{"compound": "HfTiO4", "space_group": "C2/m", "method": "GGA-PBEsol", "volume per atom [Å³ per atom]": 12.7}
{"compound": "trigonal InGaSb2(11-20) surface", "space_group": "#156", "system": "4.5 Å thick", "method": "GGA-PBE", "surface energy per unit area [J/m2]": 0.28}
{"compound": "Ti2HfCN2", "space_group": "P-3m1", "system": "W substituting for Ti, 1 in 8", "method": "PET-OMat-S (machine-learned potential)", "substitution energy E_sub [eV]": 2.45}
{"compound": "cubic SrCaTi2O6", "space_group": "#225", "method": "PBE+U", "volume per atom [Å³ per atom]": 12.2}